First-principles data

Calculations on an O atom (in CH2O; bonded to C, and to Al of the surface) of reacted HCHO (turned into CH3O2 (with OH from the slab, on Al)) on non-crystalline Al₂O₃ carrying 7.2 OH per nm² of surface (0.90 nm⁻² coverage) with r2SCAN ΔSCF on r2SCAN+rVV10 geometries (remark: one small patch, and a learned potential made the glass; the surface is metastable, as it has a lower form; other products may be lower) yield a core-level O 1s binding energy (from the vacuum level of the adsorbate-free surface, calibrated to one measured line) of 536.35 eV, a core-level O 1s binding-energy shift (relative to the substrate's own line) of 0.32 eV, an initial-state part of the O 1s shift (relative to the substrate's own line) of -0.34 eV and a final-state (screening) part of the O 1s shift (relative to the substrate's own line) of 0.66 eV.
With rev-vdW-DF2//PBE0-D3(BJ), we obtain for the gas-phase reaction CH2CHOH → C2H2 + H2O (remark: not checked against measurements) a reaction enthalpy at 298 K of 136.2 kJ/mol.
Calculations on a Si-site vacancy in scandium silicide (ScSi) [Cmcm, No. 63] with RPBE (remark: the same calculation in r2SCAN missed its lab check on diffusion in compounds) yield a migration barrier (along c) of 0.60 eV and an activation energy of diffusion, formation plus migration (along c, stoichiometric crystal at 300 °C) of 2.54 eV.
With r²SCAN, we obtain for an In atom (bonded to 5 O; 2.54 Å from the defect) at interstitial H (charge -1; as a hydroxyl; nearest metals Zn at 2.3 Å, In at 2.5 Å, In at 2.6 Å, In at 3.0 Å and Ga at 3.5 Å) in amorphous InGaZnO4 of low density (5.53 g/cm³) (remark: such values missed their lab check, which had only other elements; a learned potential made the glass; metals trap two of the electrons, and in HSE06 such forms are almost never as stable as charge +1; includes a lasting rearrangement of the glass) a quadrupole coupling C_Q of ¹¹⁵In of 211 MHz and a field-gradient asymmetry η of 0.79.